Calculated properties

crystal & symmetry & system & functional & remark & result \\
\hline
Ti2TaNbAl10Hg2 & Pmm2 & far pair & DFT-r2SCAN & - & density of states within about 0.4 eV of the Fermi level 0.462 states/eV per atom; interaction energy of the pair (negative for attraction) -0.780 eV \\
cobalt phosphide (Co₇P₄) & No. 187 & Hᵢ (q = 0) defect, 33 atoms/cell & DFT-HSE06 & doubtful: the cells may be in different spin or electronic states, so their differences needn't come from the stated change & density of states within about 0.4 eV of the Fermi level 0.208 states/eV per atom; spin polarisation near the Fermi level 16.73 %; net spin moment of the cell 12.41 μB; largest spin moment on one atom 1.542 μB \\
vanadium hafnium sulfide (VHf₂S₆) & No. 162 & - & r²SCAN+rVV10 & doubtful & density of states within about 0.4 eV of the Fermi level 0.343 states/eV per atom \\
Ca2Pt3Cu & R-3m & - & optB88-vdW & - & density of states within about 0.4 eV of the Fermi level 0.509 states/eV per atom \\